DFT results

1. H adatom on O-precovered, Si-terminated Mo3Si(110) (14.8 O/nm²), 1.35 nm² cell: rev-vdW-DF2 (remark: the surface itself rearranges; the layer rearranges into a higher form than its reference, and a lower one may exist; the layer has a lower arrangement that the search missed) shortest adsorbate-to-substrate H–Si bond distance 1.47 Å